DFT results

Crystal  System  Theory  Result
polar orthorhombic HfO2 (space group 29) with cation-site Nd at 6.25% and compensating O vacancies on 1.56% of the O sublattice  stress-free, Hf30Nd2O63 SQS supercell, one configuration  r2SCAN+rVV10  average effective coordination number of Nd 6.5; average bond length of Nd 2.344 Å; average effective coordination number of Hf 6.6; average bond length of Hf 2.129 Å; average effective coordination number of O 3.3; average bond length of O 2.134 Å
ZrO2 in the tetragonal P42/nmc structure with Nd replacing 6.25% of the cations, charge-balanced by vacancies on 1.56% of the O sites  stress-free, Zr30Nd2O63 SQS supercell, one configuration  r2SCAN+rVV10  average effective coordination number of Nd 7.9; average bond length of Nd 2.389 Å; average effective coordination number of Zr 6.7; average bond length of Zr 2.154 Å; average effective coordination number of O 3.4; average bond length of O 2.165 Å